crystal & space group & theory & remark & result \\
\hline
ordered CdPbAs$_{0.5}$PSb$_{0.5}$ & C2, monoclinic & r²SCAN & - & computed electronic band gap 0.0 eV \\
GePtO4 & I41md & r²SCAN & without LO-TO splitting & highest optical phonon frequency at Γ 841 1/cm \\